Calculated properties

DFT (r2SCAN) predicts that Ta on Zr's site next to interstitial H in monoclinic ZrO2 (P21/c) (charge -1, C1 symmetry, local vibrational mode: the 2nd highest of 3) has a ν_harm of 1266 cm-1 and a wavenumber ν̃ in the harmonic approximation for ²H on the defect's H site of 921 cm-1.

binary-encounter-Bethe (BEB) theory on G0W0 levels//ωB97X-D3(BJ) predicts that gaseous MgCp2(OH2) (name: aquabis(cyclopentadienyl)magnesium) (remark: not checked against measurements) has an E(σ_max) for electron-impact ionization of 69 eV.

LC-ωPBE-D3(BJ)/SMD//B3LYP-D4 gives the aqueous cleavage of the Si-O bond of Si(OH)2-O in the ring Si(OH)2O(SiH2O)4 (a cluster model of SiO2) by H3PO4 with H3O⁺ (3 further explicit waters, etchant at 1 mol/L, its parts already together, associative path) (remark: this method missed its lab check; in ωB97M-V/SMD it lies below a neighboring minimum, so is no barrier from that side; the vibrations don't confirm a saddle) a ΔG(separated reactants → Si-O cleavage TS3) at 25 °C of 59.6 kJ/mol.

DD-PBE0 on HSE06 geometries predicts that Li on Ga's site next to interstitial H in wurtzite GaN (P63mc) (charge 0, spin 1/2, about Cs symmetry, nucleus: Ga with 4 N at 1.93 to 1.98 Å and 1 Li at 2.69 Å, 1.98 Å from the atom with the most spin) (remark: the isotropic part lacks core polarization) has an isotropic hyperfine parameter a(⁶⁹Ga) of -91.4 MHz and a Ga-69 dipolar hyperfine constant A_dip (A∥ = A_iso + 2A_dip) of 2.37 MHz.

hybrid DFT (HSE06) predicts that a carbon vacancy close to the interface between a SiO2 overlayer and 4H-SiC(1-100) (0.2 Å into 4H-SiC from interface 1, site bonded to 1 O + 3 Si) (remark: one site in one model; the defect moves or rebonds away from this site; its rebonding leaves an atom further out short of a bond) has a net spin moment, q = 0 of 0.00 μB and a closest O···Si approach across the vacancy at charge state 0 of 1.81 Å.

DD-PBE0 on HSE06 geometries predicts that Si on Hf's site next to Ti on Hf's site in HfO2 (Pca21) (charge +1, spin 1/2, about C1 symmetry, nucleus: Si with 6 O at 1.77 to 1.86 Å, part of the defect, 1.83 Å from the atom with the most spin) (remark: a lower, rearranged state exists; the electron may be partly the host's own) has a net spin within the atom's Voronoi cell of -0.012 electrons.

DFT-PBEsol gives the band of the rock of CH3 bonded to Si (mixed with the antisymmetric Si-C stretch of CH3 bonded to Si; the 2nd highest in wavenumber of 3 such; 2 modes per cell) at the reacting site before the step O-SiMe3* + InMe3 → O-InMe2* + SiMe4 (earlier: SiMe3(NMe2) binds at O-H and loses NMe2 as HNMe2) on hydroxylated α-cristobalite SiO2(101) (single silanols, 4.9 OH/nm²) (cell area 1.6 nm²) (remark: such values missed their lab check in r2SCAN+rVV10) an intensity-weighted mean harmonic frequency of 740 cm-1.

harmonic transition-state theory on optB88-vdW//rev-vdW-DF2 predicts that the HCOOH* → COOH* + H* step on ruthenium(10-15) carrying 1.2 preadsorbed 1,3-cyclohexadiene (chd) molecules per nm² (1.69 nm² cell, chd: 1,3-cyclohexadiene) (remark: the same calculation in rev-vdW-DF2 missed its lab check on clean surfaces' barriers; any barrier to entering the layer is left out; the saddle is mainly another motion than the bond's breaking) has a log10(reaction probability per collision from the gas) at 300 °C, site blocking by the layer ignored of 0.0.

hybrid DFT (HSE06) predicts that a Ce substitutional on Be (Ce_Be) in wurtzite BeO (remark: not checked against measurements) has a highest thermodynamically stable charge state of 2 e and a lowest stable net charge of -3 e.

hybrid DFT (HSE06) predicts that Cr interstitial migration in sinoite (Si2N2O) (path: the lowest for long-range travel along one line, charge +2) (remark: not checked against measurements) has an Em of 0.27 eV.

ωB97X-D3(BJ) gives the transition state for the oxidative addition reaction CoH(PF3)3 + CH4 → CoH2(CH3)(PF3)3 in the gas phase (reaction path with spin multiplicity 1) a magnitude of the imaginary wavenumber of 716 cm-1 and a Hirshfeld charge of the first reactant fragment of 0.02 e.

LAK on r2SCAN geometries gives an O atom (bonded to 2 In and 2 Zn at 1.95 to 2.20 Å) in amorphous InGaZnO_x (In/Ga/Zn molar ratio 2/1/3) (pristine, quenched model 6) (remark: such values missed their lab check; a learned potential made the glass) a ¹⁷O NMR quadrupolar coupling parameter C_Q of 1.53 MHz.

DFT-PBEsol predicts that B1 MgO in which 1 Mg atoms are replaced by Al and 1 O atoms by N, in 16 formula units (lowest-energy configuration found, relaxed to zero stress, space group I4mm) (remark: not checked against measurements) has a min. optical phonon freq. at Γ (32 atoms/cell, no NAC) of 215 cm-1 and a frequency of the highest zone-center optical mode (32 atoms per cell, no LO/TO splitting) of 686 cm-1.

r2SCAN on r2SCAN+rVV10 geometries gives 2H-MoS2 (P63/mmc) with Fe on 4.17% of the Mo sites (7.7×10²⁰ cm⁻³) (bulk layered crystal, periodic array of neutral dopants, at the undoped r2SCAN+rVV10 lattice, site symmetry mm2, no spin-orbit coupling) (remark: not checked against measurements; another form is close in energy, and other methods may prefer it) a shift due to doping of the lowest-lying minority-spin state of the split conduction band minimum (CBM) of -0.189 eV, a minority-spin CB edge spectral weight in the lowest split component of 23 %, a dopant-induced shift ΔE of the second-lowest sublevel of the minority-spin conduction-band edge of 0.025 eV, a minority-spin spectral weight carried by the second-lowest level arising from the splitting of the conduction band minimum (CBM) of 58 %, a doping-induced shift of the third-lowest level into which the conduction band edge splits, minority spin of 0.258 eV and a spectral weight of the third-lowest level into which the conduction band edge splits, minority spin of 14 %.

DFT (r2SCAN) predicts that a Ga atom (bonded to 4 O; 2.87 Å from the defect) at an O vacancy holding one H (charge +1; as H on metal; the missing O was bonded to 1 Ga and 3 Zn; nearest metals Zn at 1.7 Å, Zn at 2.1 Å, Ga at 2.7 Å, Zn at 2.7 Å and Ga at 3.5 Å) in amorphous InGaZnO_x (In/Ga/Zn molar ratio 1/3/6) (remark: such values missed their lab check; a learned potential made the glass) has a quadrupole interaction constant C_Q of the ⁷¹Ga nucleus of 12.9 MHz and an EFG asymmetry parameter η of 0.35.

rev-vdW-DF2 predicts that the band of the rock of CH2 bonded to C and Zn (mixed with the rock of CH3 bonded to C; one mode per cell) at the reacting site before the step ZnEt* → Zn* + Et* (earlier: ZnEt2 dissociates at its bond to Et) on bare iridium (111) substrate (cell area 1.0 nm²) (remark: such values missed their lab check in r2SCAN+rVV10) has a ν̃_harm of 610 cm-1.